Simulation summary

compound; space group; system; theory; calculated band gap [eV]; experimental value
AlAu2BaSn; P4/nmm, No. 129; at 1 GPa; AM05; 0.00; -
WO3 (tungstic oxide); R-3c, No. 167; on the lattice of TeO3; DFT-LDA; 1.51; unstrained WO3 (phase not stated): band gap 2.6 eV (direct)
NaRuBiSbO6; R3; +2.4% biaxial strain in the (0001) plane; hybrid DFT (HSE06); 0.00; -
Li2SSe3V2; P3m1, No. 156; -; TASK; 0.34; -